DFT results

Crystal & Case & Method & Remark & Result \\
\hline
α-cristobalite SiO2(101) surface with a single-silanol density of 4.9 nm⁻² & reaction O-Hf(C5H5)(NMe2)2* + H2O → O-Hf(NMe2)2(OH)* + CpH (co-reactant's ligand exchange; following O-H* + HfCp(NMe2)3 → O-Hf(C5H5)(NMe2)2* + HNMe2; the grafted Hf is bonded to one O of the surface), 1.63 nm² supercell & transition-state theory on RPBE//r²SCAN+rVV10 & r2SCAN+rVV10 missed its lab check on barriers; a higher saddle may lie on the way & log10 of the rate in s⁻¹ per unoccupied site for gas-phase reactant at 1 Torr crossing the barrier at 100 °C -6.5; log10 of the rate in s⁻¹ per unoccupied site for gas-phase reactant at 1 Torr crossing the barrier at 200 °C -4.6; log10 of the rate in s⁻¹ per unoccupied site for gas-phase reactant at 1 Torr crossing the barrier at 300 °C -3.4; log10 of the rate in s⁻¹ per unoccupied site for gas-phase reactant at 1 Torr crossing the barrier at 400 °C -2.5; log10 of the rate coefficient in s⁻¹ for crossing the barrier out of the adsorbed state at 100 °C 0.7; log10 of the rate coefficient in s⁻¹ for crossing the barrier out of the adsorbed state at 200 °C 3.4 \\
clean Si(001) 2×1 & reaction Si2Cl6(g) → Si2Cl5* + Cl* (dissociative adsorption; the two halves go to the two atoms of one dimer) at whichever two nearby dimer atoms give the lowest path (bare Si and bare Si), 2.36 nm² supercell & transition-state theory on rev-vdW-DF2//r²SCAN+rVV10 & r2SCAN+rVV10 missed its lab check on barriers; a lower path may exist & log10 of the rate in s⁻¹ per unoccupied site for gas-phase reactant at 1 Torr crossing the barrier at 400 °C 1.3; log10 of the rate in s⁻¹ per unoccupied site for gas-phase reactant at 1 Torr crossing the barrier at 600 °C 1.2; log10 of the rate in s⁻¹ per unoccupied site for gas-phase reactant at 1 Torr crossing the barrier at 800 °C 1.1; log10 of the rate in s⁻¹ per unoccupied site for gas-phase reactant at 1 Torr crossing the barrier at 1000 °C 1.1; log10 of the rate coefficient in s⁻¹ for crossing the barrier out of the adsorbed state at 400 °C 9.3; log10 of the rate coefficient in s⁻¹ for crossing the barrier out of the adsorbed state at 600 °C 10.0 \\